First-principles data

ωB97M(2)//PBE0-D3(BJ) gives the gas-phase reaction Zr(CH2SiMe3)(NMe2)3 → Zr(NMe2)3 + CH2SiMe3 (remark: not checked against measurements) a DH_298 (bond dissociation enthalpy) of 325.4 kJ/mol. LAK on r2SCAN geometries gives a Zn atom (bonded to 4 O at 1.93 to 2.10 Å) in amorphous InGaZnO4 of low density (4.75 g/cm³) (defect-free, quenched sample 8) (remark: such values missed their lab check; a learned potential made the glass) a ⁶⁷Zn quadrupole coupling constant (C_Q) of 28.1 MHz. HISS gives oxygen vacancy near the a-HfO2/a-InGaZn4O7 interface (2.9 Å into the amorphous InGaZn4O7 from interface 2, at a site bonded to 1 Ga + 3 Zn) (remark: one site in one model; shallow levels aren't counted; a lower structure may be missing) a Fermi-level-independent charge state in the band gap of amorphous InGaZn4O7 of 2 e. HSE06 ΔSCF on r2SCAN+rVV10 geometries gives a C atom (bonded to 3 H and Si; one of 2 alike) of intact adsorbed SiMe2(NMe2)2 on hydroxylated m-HfO2(-111) with terminal and bridging OH coverages of 2.3 and 2.3 nm⁻² (coverage 0.76 per nm²) (remark: its lab check passed, but had no case like this) a binding energy E_b of the carbon 1s level with respect to the vacuum level of the surface without adsorbates (calibrated to one measured line) of 289.46 eV. r2SCAN with semicore states predicts that a Ga atom (bonded to 4 O at 1.81 to 1.87 Å) in amorphous 4:2:3 indium-gallium-zinc oxide (defect-free, quenched sample 6) (remark: such values missed their lab check; a learned potential made the glass) has a ⁷¹Ga quadrupole coupling constant (C_Q) of 13.5 MHz. ωB97M-V//r2SCAN+rVV10 predicts that the reaction Si* + Hacnac(g) → Si(acnac)* + H* (on O) (acnac = 4-iminopent-2-en-2-olate) at a top Si atom (originally bonded to 4 O) on amorphous SiO2 with 1.4 free OH per nm² (1.45 nm² cell) (remark: not checked against measurements; a state may be metastable; one patch of a glass that a learned potential made; the site is in a strained three-membered ring; the surface is metastable, as it has a lower form) has a ligand uptake energy (negative = exothermic) of -2.03 eV. DFT-r2SCAN gives Al-site Cl at the [1-10] symmetric tilt Σ3 (111) grain boundary in CsCl-type NiAl (substituting for Al 1.8 Å from the boundary plane, one solute atom per 0.57 nm²) (remark: not checked against measurements) a bulk-to-segregation-site energy difference for the solute, substitutional in bulk NiAl as reference (negative = exothermic segregation) of -1.01 eV. scalar-relativistic r2SCAN gives a pair of neutral He and La atoms in vacuum (lowest electronic state found, relative to the separate atoms) (remark: not checked against measurements; r2SCAN's free La atom has a configuration that isn't the lowest in CCSD(T)) a pair potential V(r) at r = 3.25 Å of 0.056 eV. r2SCAN+rVV10 predicts that Ge-doped antipolar o-ZrO2 (Pbca) with Ge on 6.25% of cation sites and 1.56% of O sites vacant without charge compensation (stress-free, one quasi-random Zr30Ge2O63 cell) (remark: not checked against measurements) has a calculated E_gap (counting any defect levels) of 3.0 eV. DFT-r2SCAN predicts that a regular Si-Si bond with added 2 H near the interface of nitrided SiO2 on Si(001) (1.2 Å into the Si from interface 1) (remark: one site in one model; shallow levels aren't counted) has a defect charge stable across the Si bandgap of 0.00 e. ωB97M-V//ωB97X-D3(BJ) predicts that the gas-phase dissociation PtBr2(CO)⁺ → PtBr(CO)⁺ + Br (remark: not checked against measurements) has an energy change on dissociation at 0 K of 2.11 eV. r2SCAN+rVV10 predicts that (0001)-oriented GaN with NH2 (θ = 0.75) and NH3 (θ = 0.25) on separate top Ga atoms, after F-for-NH2 substitution at an areal density of 2.9 × 10¹⁴ cm⁻² (1.05 nm² cell) (remark: the polar slab has an unscreened field) has a mean QTAIM (Bader) atomic charge of added F bonded to 1 Ga of -0.79 e and a mean bonded F-Ga interatomic distance, added F attached to 1 Ga of 1.831 Å. r2SCAN+rVV10 predicts that one Mo atom on free-standing monolayer 1H-MoSe2 with a vacancy of one Mo and three of its Se neighbours (cut from the upper face) (where it lands from below) has a Bader effective charge of Mo, positive for electron loss of 0.71 e, a Hirshfeld spin moment of Mo of 0.66 Bohr magnetons, a total spin moment of the cell of 0 Bohr magnetons, a nearest-neighbour Mo–Se distance of 2.46 Å and a nearest-neighbour Mo-Mo distance of 2.97 Å. DFT-r2SCAN gives Ca-doped antipolar orthorhombic Pbca ZrO2 with 3.12% Ca on the cation sites and 1.56% charge-compensating O vacancies on the O sites (stress-free, one quasi-random Zr31CaO63 cell) (remark: not checked against measurements) a shortest lattice parameter of the pseudocubic cell of 5.050 Å, an intermediate pseudocubic lattice parameter of 5.120 Å and a largest of the three pseudocubic cell lengths of 5.274 Å. rev-vdW-DF2//r2SCAN+rVV10 gives the reaction La(CH3)* + F* + Al(CH3)3(g) → La(CH3)2* + AlF(CH3)2(g) at a top La atom (originally bonded to 9 F) on (0001)-oriented LaF3 surface (1.33 nm² cell) (remark: not checked against measurements) a ligand uptake energy (negative = exothermic) of 0.88 eV. HSE06-D3//r2SCAN+rVV10 gives Al(NMe2)3 adsorbed on hydroxylated anatase TiO2(001), with 4.7 terminal OH per nm² (coverage 0.78 per nm², reacted: AlC6H20N3 (with H2 from the surface, on O)) (remark: not checked against measurements; the real surface's reconstruction is left out; counts from the monomer, though the vapour can be largely dimers; other products may be lower) an E_ads for reactive adsorption from the gas phase (negative if exothermic) of -3.62 eV. r2SCAN-D4/SMD//B3LYP-D4 predicts that the aqueous oxidation of the Si-Si bond of Si(OSiH3)3-SiH3 (a cluster model of silicon under its native oxide) by H2O2 (3 further explicit waters, etchant at 1 mol/L, one-step oxidation) (remark: this method missed its lab check) has a ΔG‡(25 °C, largest rise from reactants or any earlier minimum) of 58.2 kJ/mol and a decadic logarithm of the Eyring–Polanyi rate per bond in s⁻¹ at 25 °C with etchant at 1 mol dm⁻³ of 2.6. r2SCAN+rVV10 gives Sn(NMe2)4 adsorbed on β-Si3N4(0001) with 6.0 F and 6.0 NH per nm² (coverage 0.67 per nm², intact) a net charge of the adsorbed species by Bader partitioning of 0.05 e and an adsorbate-induced shift of the vacuum level of -0.26 eV. r2SCAN+rVV10//rev-vdW-DF2 gives dissociation of H from adsorbed BH2OC(CH3)(CHC(CH3)(O)), leaving BHOC(CH3)(CHC(CH3)(O))* with H* also adsorbed, at Mo(110) (remark: the same calculation in rev-vdW-DF2 missed its lab check) an activation energy from the adsorbed reactant of 0.37 eV and an apparent activation energy relative to the gas-phase reactant of -3.48 eV. r2SCAN+rVV10//rev-vdW-DF2 predicts that the reaction NH3* + O* → NH2* + OH* on Si-terminated NbSi2(10-12) (remark: the same calculation in rev-vdW-DF2 missed its lab check; the surface itself rearranges; the barrier may be too low, as DFT didn't follow the whole path) has an activation energy relative to the separately adsorbed reactants of 0.57 eV. HSE06 on r2SCAN geometries predicts that an O atom (bonded to 2 In and 1 Ga; 2.12 Å from the defect) at interstitial H (charge +1; as a hydroxyl; nearest metals Ga at 2.5 Å, In at 2.7 Å, Ga at 2.9 Å, Ga at 3.2 Å and In at 3.2 Å) in amorphous oxide of In and Ga in the atomic ratio 3:1 (remark: such values missed their lab check; a learned potential made the glass) has an oxygen-17 quadrupolar coupling C_Q of 4.07 MHz. DD-PBE0 on HSE06 geometries gives a complex of interstitial H and interstitial H in h-BN (at the measured lattice, charge +1, spin 1/2, about Cs symmetry) (remark: this charge is never the stable one) a total net spin on boron atoms of 0.09 electrons, a total net spin on hydrogen atoms of 0.36 electrons and a total net spin on nitrogen atoms of 0.55 electrons. r2SCAN+rVV10 predicts that zinc-doped ZrO2 in the polar Pca2_1 phase, Zn on 3.12% of cation sites with compensating V_O on 1.56% of O sites (stress-free, one quasi-random Zr31ZnO63 cell, single domain, axis 1 the long one and 3 along the polarization as counted from fluorite) (remark: not checked against measurements) has an e33 of -1.52 C/m², an e31 of -1.62 C/m², an e32 of -1.93 C/m², an e15 of -0.22 C/m² and an e24 of 0.68 C/m². r2SCAN+rVV10 gives GaN (wurtzite), Zn content 8.33% and Si content 8.33% of cation sites ((0001) film at +2% biaxial strain, one quasi-random Ga40Zn4Si4N48 cell) an effective coordination of N atoms of 3.8 and a mean bond distance of N to its bonded neighbours of 1.941 Å. r2SCAN+rVV10 predicts that perovskite-phase SrTiO3 with 1 yttrium and 1 tantalum co-substituted for titanium in every 8 formula units (lowest arrangement found, stress-free, space group P1, pseudocubic axes a ≤ b ≤ c) (remark: not checked against measurements; omits the quantum motion that keeps real SrTiO3 non-polar; includes local shifts around the defects) has an average a-axis polar displacement of titanium atoms of 0.069 Å, a mean polar displacement Δ_Ti along b of 0.073 Å and a c component of the average Ti polar displacement of 0.138 Å. DFT-HSE06 predicts that a complex of the O vacancy and N incorporated on the O sublattice in tetragonal rutile SnO2 (charge +2, spin 1/2, about C2v symmetry, nucleus: O with 3 Sn at 1.96 to 2.06 Å, 3.32 Å from the atom with the most spin, mean of 2 alike) has a ¹⁷O HFC principal value A_ii (lowest in magnitude) of 0.67 MHz, a principal component of A(¹⁷O) with the second-largest magnitude of 0.77 MHz, a principal component of A(¹⁷O) with the largest absolute value of 1.01 MHz and a core-polarization contribution to the ¹⁷O isotropic hyperfine coupling constant of -0.24 MHz. HSE06 on r2SCAN geometries predicts that cleavage along the (110) plane of NaCl (Fm-3m) (cut between atomic planes 1.98 Å apart, with Na and Cl outermost on both sides) (remark: not checked against measurements) has a relaxed cleavage energy (sum over both faces, 1×1 cell) of 0.677 J/m². B2GP-PLYP-D3(BJ)//ωB97X-D3(BJ) predicts that the gas-phase dissociative electron attachment e⁻ + SnMeF → SnF⁻ + CH3 (remark: not checked against measurements) has an E_th (thermochemical, 0 K) of 1.32 eV. B2GP-PLYP-D3(BJ)//ωB97X-D3(BJ) predicts that gaseous Ta(NEt2) (name: (diethylamido)tantalum) (remark: not checked against measurements; spin-contaminated) has a vertical electron affinity EA_v of 0.02 eV, an EA (adiabatic) of 0.10 eV and a VDE (anion) of 0.18 eV. rev-vdW-DF2 gives dissociation of adsorbed SiH2Br2 into SiH2Br* and Br* on Si-terminated Mo3Si(110) (remark: not checked against measurements) a Δ_rE for separately adsorbed species of -0.11 eV. DFT (LDA) gives Hf0.5Zr0.5O2 (Pca2₁) doped with Si at 9.38% of the cation sublattice (stress-free, one quasi-random Zr15Hf14Si3O64 cell, single domain, axis 1 the long one and 3 along the polarization as counted from fluorite) (remark: not checked against measurements; functionals disagree widely) a d33,f of a substrate-clamped film along the c axis of -4.91 pm/V. r2SCAN on r2SCAN+rVV10 geometries gives the reaction Si-C + HF → Si-F + H-C of one molecule with one Si-C bond in amorphous SiBCN with 8% H (modelled as Si28B24N54C8H10) (at one 1.9 Å bond picked for a low transition state, with the attacked Si bonded to 3 N and 1 C, and the leaving C to 2 B and 2 Si at angles of 91°, 109° and 118° to the bond) (remark: the same calculation in r2SCAN+rVV10 missed its lab check on reaction energies; the glass is a bond-switching model; this glass's gap and easiest reactions may be those of defects; the molecule splits at another bond first; the attacked bond doesn't fully break) a ΔE_rxn (vs. free molecule + empty glass, negative = favourable) of 0.08 eV.